| crystal | symmetry | method | a-axis lattice constant [Å] | lattice constant c [Å] | density ρ [g/cm^3] | average nearest-neighbour interatomic distance [Å] |
|---|---|---|---|---|---|---|
| SiSb | R3m | r2SCAN+rVV10 | 3.983 | 24.77 | 4.387 | 2.470 |